At the r2SCAN level, Y$_{5}$Cu$_{2}$Au in I4/mcm shows a magnetic moment of 0.19 μB per atom.

At the r2SCAN level, NdMg in Pm-3m shows an unscreened Drude plasma energy of 3.43 eV, a first (lowest) plasmon energy of 11.04 eV, a −ε$_{1}$/ε$_{2}$ at 633 nm of 0.23, a solar absorptance of an opaque sample of 41 %, a VLT (10 nm film) of 24 % and a mean imaginary dielectric constant ε₂ due to interband transitions at wavelengths of 800 to 2500 nm of 29.

According to r2SCAN, Pd$_{8}$Cu$_{3}$ in C2/m has a mean net atomic charge of Pd from Bader analysis of -0.11 e and a mean net atomic charge of Cu from Bader analysis of 0.28 e.

According to r2SCAN, Li$_{2}$UZrO$_{6}$ in R3 has a splitting between the lowest and second-lowest conduction bands of 0.53 eV, a m$_{h}$* of 2.6 m₀, an effective hole mass for density of states calculations of 8.8 m₀, an effective density of states in the valence band at 300 K of 6.6e+20 cm⁻³ and a VB1–VB2 splitting of 0.22 eV.